First-principles data

Task: estimate the DFT-HSE06 result for a defect pair of Hf-site Sr and Hf-site Mg (Sr$_{Hf}$–Mg$_{Hf}$) in ferroelectric orthorhombic hafnia (remark: the host may rearrange around Mg_Hf–Sr_Hf(0); the host may rearrange around Mg_Hf(0)).
Answer: binding energy (positive if they attract) (between neutral defects) 1.86 eV